First-principles data

At the DD-PBE0 on HSE06 geometries level, a P-for-Si substitution next to a Si antisite on the Hf site in tetragonal HfSiO<sub>4</sub> in I4<sub>1</sub>/amd, no. 141 (charge 0, spin 1/2, about C1 symmetry, nucleus: P with 4 O at 1.50 to 1.57 Å, part of the defect, 3.39 Å from the atom with the most spin) (remark: the isotropic part lacks core polarization) shows an A<sub>iso</sub>(³¹P) of -0.19 MHz and a ³¹P anisotropic hyperfine coupling constant b (A∥ = a + 2b) of 1.90 MHz.
At the r2SCAN on HSE06 geometries level, an O-for-P substitution next to a vacancy on the In sublattice in zinc-blende InP (charge -1, spin 1/2, about Cs symmetry, nucleus: P with 3 In at 2.51 to 2.53 Å, 3.98 Å from the atom with the most spin, mean of 2 alike) (remark: the isotropic part lacks core polarization) shows an A<sub>iso</sub>(³¹P) of 80.8 MHz and a ³¹P anisotropic hyperfine coupling constant b (A∥ = a + 2b) of 9.81 MHz.
At the PBEsol on HSE06 geometries level, a Si-for-Ga substitution next to a vacancy on the Ga sublattice in zinc-blende GaP (charge -1, spin 1/2, about C1 symmetry, nucleus: P with 3 Ga at 2.35 Å, with the most spin) (remark: the isotropic part lacks core polarization; in a test radical the isotropic part was over 25% off the all-electron value) shows an A<sub>iso</sub>(³¹P) of 379 MHz and a ³¹P anisotropic hyperfine coupling constant b (A∥ = a + 2b) of 150 MHz.
According to DD-PBE0 on HSE06 geometries, a Li-for-Ga substitution next to a P-for-N substitution in hexagonal GaN (charge +1, spin 1/2, about C1 symmetry, nucleus: P with 1 N at 1.75 Å, 1 Li at 2.28 Å and 2 Ga at 2.32 to 2.33 Å, part of the defect and with the most spin) (remark: this charge is never the stable one; the isotropic part lacks core polarization) has an A<sub>iso</sub>(³¹P) of 270 MHz and a ³¹P anisotropic hyperfine coupling constant b (A∥ = a + 2b) of 183 MHz.